Calculated properties

K3LiTl2I6 [C2/m, No. 12] by r²SCAN+rVV10 -> mean atoms-in-molecules (AIM) charge on K 0.82 e, mean atoms-in-molecules (AIM) charge on Li 0.93 e, mean atoms-in-molecules (AIM) charge on Tl 0.58 e, mean atoms-in-molecules (AIM) charge on I -0.76 e
BaLaAlO4 [P21/m] by r²SCAN shifted to the HSE06 gap -> n (E ∥ b, λ = 589 nm) 1.84, refractive index at 589 nm in a direction 44° from the a axis 1.87, n at 589 nm along the indicatrix axis 26° from the crystallographic c axis 1.89
TiNiH3 [Cmcm, No. 63] by r2SCAN -> L* value 75, redness (a*) -1, colour coordinate b* 10, chroma (C*_ab) 10
Mg4Pt15Sn [P4/mmm, No. 123], 119Sn Mössbauer spectrum by r2SCAN -> Sn IS vs. CaSnO3 or SnO2 1.51 mm/s, QS(Sn) -0.19 mm/s, electric field gradient V_zz at Sn 2.31 ×10²¹ V/m², η_Q(Sn) 0.00